First-principles data

amorphous In-Ga-Zn oxide (In:Ga:Zn = 1:2:1), H atom (of a hydroxyl; nearest O at 1.005 and 1.61 Å; its O has Ga at 1.88 Å (which has 4 O), In at 2.11 Å (4 O)) at interstitial H (charge +1; as a hydroxyl; nearest metals Ga at 2.4 Å, Ga at 2.5 Å, In at 2.6 Å, Ga at 2.7 Å and In at 3.0 Å) by r2SCAN (remark: such values missed their lab check, which had only other elements; a learned potential made the glass) → quadrupolar coupling C_Q(²H) 0.177 MHz, quadrupolar asymmetry parameter η$_{Q}$ 0.09
amorphous In-Ga oxide (In:Ga = 1:5), H atom (neighbours Ga at 1.74 Å (which has 4 O), In at 1.99 Å (5 O); nearest O at 2.48 and 2.48 Å) at an O vacancy holding two H (charge 0; as two H on metals; the missing O was bonded to 1 In and 2 Ga; nearest metals Ga at 2.0 Å, In at 2.0 Å, Ga at 2.4 Å, Ga at 3.0 Å and Ga at 3.2 Å) by HSE06 on r²SCAN geometries (remark: such values missed their lab check, which had only other elements; a learned potential made the glass) → quadrupolar coupling C_Q(²H) 0.040 MHz, quadrupolar asymmetry parameter η$_{Q}$ 0.84
amorphous InGaZnO_x (In/Ga/Zn molar ratio 2/1/3), H atom (of a hydroxyl; nearest O at 0.975 and 2.00 Å; its O has In at 2.16 Å (which has 6 O), In at 2.20 Å (6 O), In at 2.36 Å (6 O)) at interstitial H (charge +1; as a hydroxyl; nearest metals In at 2.5 Å, Zn at 2.6 Å, In at 2.6 Å, Zn at 2.7 Å and Zn at 2.8 Å) by r2SCAN (remark: such values missed their lab check, which had only other elements; a learned potential made the glass) → quadrupolar coupling C_Q(²H) 0.266 MHz, quadrupolar asymmetry parameter η$_{Q}$ 0.05
amorphous In-Ga-Zn oxide (In:Ga:Zn = 1:4:1), H atom (neighbours In at 1.77 Å (which has 4 O); nearest O at 2.40 and 2.43 Å; H at 2.25 Å) at an O vacancy holding two H (charge 0; as two H on metals; the missing O was bonded to 1 In, 1 Ga and 1 Zn; nearest metals Ga at 1.7 Å, Zn at 2.1 Å, In at 2.3 Å, Ga at 3.3 Å and Ga at 3.7 Å) by r2SCAN (remark: such values missed their lab check, which had only other elements; a learned potential made the glass) → quadrupolar coupling C_Q(²H) 0.052 MHz, quadrupolar asymmetry parameter η$_{Q}$ 0.19
a-InGaZnO$_{4}$, H atom (neighbours In at 1.74 Å (which has 4 O), In at 1.93 Å (4 O); nearest O at 2.26 and 2.33 Å) at an O vacancy holding one H (charge -1; as H on metal; the missing O was bonded to 3 In; nearest metals In at 1.7 Å, In at 1.8 Å, In at 2.2 Å, Zn at 3.1 Å and In at 3.2 Å) by LAK on r²SCAN geometries (remark: such values missed their lab check, which had only other elements; a learned potential made the glass; it may ionize in a larger cell; metals trap two of the electrons, and in HSE06 such forms are almost never as stable as charge +1) → quadrupolar coupling C_Q(²H) 0.083 MHz, quadrupolar asymmetry parameter η$_{Q}$ 0.09
amorphous GaZnO_x (Ga/Zn = 1/2), H atom (of a hydroxyl; nearest O at 0.968 and 2.71 Å; its O has Zn at 2.06 Å (which has 4 O), Zn at 2.08 Å (4 O), Zn at 2.08 Å (4 O)) at interstitial H (charge -1; as a hydroxyl; nearest metals Zn at 2.4 Å, Zn at 2.6 Å, Zn at 2.6 Å, Zn at 2.6 Å and Zn at 2.7 Å) by HSE06 on r²SCAN geometries (remark: such values missed their lab check, which had only other elements; a learned potential made the glass; metals trap two of the electrons, and in HSE06 such forms are almost never as stable as charge +1; includes a lasting rearrangement of the glass) → quadrupolar coupling C_Q(²H) 0.295 MHz, quadrupolar asymmetry parameter η$_{Q}$ 0.04
amorphous InZnO_x (In/Zn = 1/2), H atom (neighbours Zn at 1.76 Å (which has 3 O), Zn at 1.94 Å (3 O), In at 2.10 Å (5 O); nearest O at 2.68 and 2.69 Å) at an O vacancy holding two H (charge +2; as one H on metal and a hydroxyl; the missing O was bonded to 1 In and 3 Zn; nearest metals Zn at 1.9 Å, Zn at 2.0 Å, In at 2.2 Å, Zn at 2.2 Å and Zn at 2.8 Å) by LAK on r²SCAN geometries (remark: such values missed their lab check, which had only other elements; a learned potential made the glass) → quadrupolar coupling C_Q(²H) 0.032 MHz, quadrupolar asymmetry parameter η$_{Q}$ 0.86
amorphous InGaZnO_x (In/Ga/Zn molar ratio 10/1/1), H atom (of a hydroxyl; nearest O at 0.979 and 1.93 Å; its O has Zn at 2.00 Å (which has 5 O), In at 2.26 Å (6 O), In at 2.33 Å (6 O)) at an O vacancy holding two H (charge +2; as one H on metal and a hydroxyl; the missing O was bonded to 3 In and 1 Ga; nearest metals Ga at 1.8 Å, In at 2.2 Å, In at 2.5 Å, In at 2.8 Å and In at 3.6 Å) by r2SCAN (remark: such values missed their lab check, which had only other elements; a learned potential made the glass; includes a lasting rearrangement of the glass) → quadrupolar coupling C_Q(²H) 0.251 MHz, quadrupolar asymmetry parameter η$_{Q}$ 0.04